CuAl2 (space group I4/mcm), freestanding 0.5-nm-thick (100)-oriented thin film, 5 atomic layers, both faces Al-terminated and cut 1.09 Å above the next Al layer by PBEsol on rescaled r²SCAN geometries (remark: this method missed its lab check on elements' work functions) -> work function Φ 4.62 eV